Calculations on a (100) slab of Ge2IrNi3Si2 (I4mm, #107) (11.6 Å thick film) with GGA-PBE yield an average nearest-neighbor distance of 2.388 Å, a film thickness measured between the outermost atomic centers of 9.537 Å and a separation of the closest pair of atoms of 2.311 Å. Calculations on AlGaInO6Sc (R3, #146) with GGA-PBE yield a hole effective mass (harmonic mean over directions) of 1.775 m₀ and an InGaAl2O6–InGaSc2O6 mixing energy (R3 endmembers as reference) of 3.947 meV/atom. Calculations on a (11-20) slab of ordered MgS0.5Se0.5 (P3m1, #156) (8.3 Å thick film) with GGA-PBE yield a valence band maximum below the vacuum level of 6.37 eV. With GGA-PBE, we obtain for a (010) slab of Nb2Se3 (P2_1/m, #11) (6.9 Å thick film) an average nearest-neighbor distance of 2.498 Å, a film thickness measured between the outermost atomic centers of 6.228 Å and a separation of the closest pair of atoms of 2.417 Å.